Simulation summary

monoclinic HfO2 [P21/c, #14], molybdenum substituting for hafnium (Mo_{Hf}), charge +1, spin 1/2, about C1 symmetry, nucleus: Mo with 7 O at 1.89 to 2.26 Å, part of the defect and with the most spin; r2SCAN on HSE06 geometries (remark: not checked against measurements); quadrupole coupling eQVzz/h of ⁹⁵Mo 10.0 MHz